crystal	system	theory	remark	result
an isolated pair of neutral Ge and La atoms	lowest electronic state found, head-on collision, by centre-of-mass energy	scalar-relativistic CCSD(T)	not checked against measurements; less sure, as one determinant describes the pair poorly	distance of closest approach (at 10 eV) 1.717 Å; distance of closest approach (at 30 eV) 1.478 Å
amorphous InGaZnO4 with 6.9 OH per nm²	reaction Hf(NMe2)4 → Hf(NMe2)3* + NMe2* (Hf(NMe2)4 = tetrakis(dimethylamido)hafnium), 1.16 nm² cell	optB88-vdW//r2SCAN+rVV10	not checked against measurements; one patch of a glass that a learned potential made; the slab has a lower form	reaction energy (from the separated reactants to the adsorbed products) -1.98 eV